Simulation summary

## ZrFe3Zn9 (C2/m)
r²SCAN results
plasma energy ħω_p: 2.92 eV
Fermi velocity v_F (rms): 3.45 ×10⁵ m/s
interconnect figure of merit ρλ: 21.4 ×10⁻¹⁶ Ω m²
plasma frequency along the direction where it is lowest: 2.77 eV
maximum Drude plasma frequency: 3.12 eV
product of bulk resistivity and mean free path (ρ_0λ) along the optimal axis: 19.2 ×10⁻¹⁶ Ω m²

## Ca3Y3MgS8 (R-3m)
r²SCAN results
plasma energy ħω_p: 2.60 eV
Fermi velocity v_F (rms): 5.42 ×10⁵ m/s
interconnect figure of merit ρλ: 39.8 ×10⁻¹⁶ Ω m²
plasma frequency along the direction where it is lowest: 2.52 eV
maximum Drude plasma frequency: 2.63 eV
product of bulk resistivity and mean free path (ρ_0λ) along the optimal axis: 39.1 ×10⁻¹⁶ Ω m²

## Hf4ZnP (I422)
r²SCAN results
plasma energy ħω_p: 3.06 eV
Fermi velocity v_F (rms): 2.83 ×10⁵ m/s
interconnect figure of merit ρλ: 16.1 ×10⁻¹⁶ Ω m²
plasma frequency along the direction where it is lowest: 2.85 eV
maximum Drude plasma frequency: 3.44 eV
product of bulk resistivity and mean free path (ρ_0λ) along the optimal axis: 13.9 ×10⁻¹⁶ Ω m²

## Tl2Mn2TiTe6 (C2/m)
r2SCAN+rVV10 results
plasma energy ħω_p: 2.19 eV
Fermi velocity v_F (rms): 3.64 ×10⁵ m/s
interconnect figure of merit ρλ: 40.0 ×10⁻¹⁶ Ω m²
plasma frequency along the direction where it is lowest: 1.85 eV
maximum Drude plasma frequency: 2.49 eV
product of bulk resistivity and mean free path (ρ_0λ) along the optimal axis: 31.8 ×10⁻¹⁶ Ω m²

## AgGa3Al (P63mc)
r²SCAN results
plasma energy ħω_p: 9.05 eV
Fermi velocity v_F (rms): 12.5 ×10⁵ m/s
interconnect figure of merit ρλ: 8.12 ×10⁻¹⁶ Ω m²
plasma frequency along the direction where it is lowest: 8.70 eV
maximum Drude plasma frequency: 9.72 eV
product of bulk resistivity and mean free path (ρ_0λ) along the optimal axis: 7.52 ×10⁻¹⁶ Ω m²

## TaMo3BeB3 (Amm2)
r²SCAN results
plasma energy ħω_p: 5.26 eV
Fermi velocity v_F (rms): 5.19 ×10⁵ m/s
interconnect figure of merit ρλ: 10.0 ×10⁻¹⁶ Ω m²
plasma frequency along the direction where it is lowest: 4.71 eV
maximum Drude plasma frequency: 5.64 eV
product of bulk resistivity and mean free path (ρ_0λ) along the optimal axis: 8.36 ×10⁻¹⁶ Ω m²

## V4GaC2Sb (P-6m2)
r²SCAN results
plasma energy ħω_p: 3.67 eV
Fermi velocity v_F (rms): 3.53 ×10⁵ m/s
interconnect figure of merit ρλ: 13.8 ×10⁻¹⁶ Ω m²
plasma frequency along the direction where it is lowest: 2.24 eV
maximum Drude plasma frequency: 4.20 eV
product of bulk resistivity and mean free path (ρ_0λ) along the optimal axis: 10.5 ×10⁻¹⁶ Ω m²

## PtCu8Au2 (Immm)
r²SCAN results
plasma energy ħω_p: 6.20 eV
Fermi velocity v_F (rms): 8.02 ×10⁵ m/s
interconnect figure of merit ρλ: 10.9 ×10⁻¹⁶ Ω m²
plasma frequency along the direction where it is lowest: 5.87 eV
maximum Drude plasma frequency: 6.42 eV
product of bulk resistivity and mean free path (ρ_0λ) along the optimal axis: 9.94 ×10⁻¹⁶ Ω m²

## CaMnTi2N4 (Cmcm)
r²SCAN results
plasma energy ħω_p: 1.94 eV
Fermi velocity v_F (rms): 2.08 ×10⁵ m/s
interconnect figure of merit ρλ: 29.8 ×10⁻¹⁶ Ω m²
plasma frequency along the direction where it is lowest: 1.22 eV
maximum Drude plasma frequency: 2.83 eV
product of bulk resistivity and mean free path (ρ_0λ) along the optimal axis: 15.6 ×10⁻¹⁶ Ω m²

## La4NiAg (P21/m)
r²SCAN results
plasma energy ħω_p: 1.98 eV
Fermi velocity v_F (rms): 2.42 ×10⁵ m/s
interconnect figure of merit ρλ: 31.9 ×10⁻¹⁶ Ω m²
plasma frequency along the direction where it is lowest: 1.88 eV
maximum Drude plasma frequency: 2.07 eV
product of bulk resistivity and mean free path (ρ_0λ) along the optimal axis: 28.7 ×10⁻¹⁶ Ω m²

## CuCdCr4Se8 (F-43m)
r²SCAN results
plasma energy ħω_p: 1.69 eV
Fermi velocity v_F (rms): 2.63 ×10⁵ m/s
interconnect figure of merit ρλ: 46.6 ×10⁻¹⁶ Ω m²
transport spin polarisation: 61 %

## Co3Pt (Pmm2)
r²SCAN results
plasma energy ħω_p: 5.77 eV
Fermi velocity v_F (rms): 4.81 ×10⁵ m/s
interconnect figure of merit ρλ: 9.18 ×10⁻¹⁶ Ω m²
plasma frequency along the direction where it is lowest: 5.36 eV
maximum Drude plasma frequency: 6.23 eV
product of bulk resistivity and mean free path (ρ_0λ) along the optimal axis: 7.39 ×10⁻¹⁶ Ω m²

## Ir6ZnGa5 (Cmmm)
r²SCAN results
plasma energy ħω_p: 5.12 eV
Fermi velocity v_F (rms): 10.1 ×10⁵ m/s
interconnect figure of merit ρλ: 21.2 ×10⁻¹⁶ Ω m²
plasma frequency along the direction where it is lowest: 5.12 eV
maximum Drude plasma frequency: 5.14 eV
product of bulk resistivity and mean free path (ρ_0λ) along the optimal axis: 21.1 ×10⁻¹⁶ Ω m²

## Ni5Rh4 (I4/mmm)
r²SCAN results
plasma energy ħω_p: 5.15 eV
Fermi velocity v_F (rms): 3.77 ×10⁵ m/s
interconnect figure of merit ρλ: 9.04 ×10⁻¹⁶ Ω m²
plasma frequency along the direction where it is lowest: 4.94 eV
maximum Drude plasma frequency: 5.54 eV
product of bulk resistivity and mean free path (ρ_0λ) along the optimal axis: 7.53 ×10⁻¹⁶ Ω m²

## Sr2CuAu4Si3 (P-4m2)
r²SCAN results
plasma energy ħω_p: 4.59 eV
Fermi velocity v_F (rms): 6.89 ×10⁵ m/s
interconnect figure of merit ρλ: 17.0 ×10⁻¹⁶ Ω m²
plasma frequency along the direction where it is lowest: 3.35 eV
maximum Drude plasma frequency: 5.10 eV
product of bulk resistivity and mean free path (ρ_0λ) along the optimal axis: 13.7 ×10⁻¹⁶ Ω m²

## ScMg3Ag4 (P4/mmm)
r²SCAN results
plasma energy ħω_p: 5.79 eV
Fermi velocity v_F (rms): 7.44 ×10⁵ m/s
interconnect figure of merit ρλ: 11.3 ×10⁻¹⁶ Ω m²
plasma frequency along the direction where it is lowest: 5.71 eV
maximum Drude plasma frequency: 5.94 eV
product of bulk resistivity and mean free path (ρ_0λ) along the optimal axis: 10.3 ×10⁻¹⁶ Ω m²